DFT results

compound, symmetry, method, CIE L*, a* coordinate in CIELAB color space, CIELAB yellow-blue coordinate b*, chroma C*
NaRh2GeAs, I4mm, r²SCAN, 76, -2, 3, 4
SrMgIr2Ga2, P-3m1, r²SCAN, 79, -2, 4, 4
SrPdCuAs2, P4/nmm, r²SCAN, 73, 7, 26, 27
W2Co3Si Laves phase, -, r²SCAN, 79, 0.00, 0.00, 1
La2Ni3AgSn4, P-4m2, r²SCAN, 74, -1, 7, 7
SrTi2Ir2, I4/mmm, r²SCAN, 73, 1, 1, 2
YPt2GaSi, P4/nmm, r²SCAN, 75, 2, 8, 8
RuSn2, I4/mcm, r²SCAN, 69, 2, -2, 3
LaPd2Sb2, P4/nmm, r²SCAN, 75, -2, 3, 4
ScMgZr2, P4/mmm, r²SCAN, 82, -2, 4, 4
Ir4PdGa5, P4/mmm, r²SCAN, 75, 2, 8, 8
Hf2MoNi, Fm-3m, r²SCAN, 78, 3, 4, 4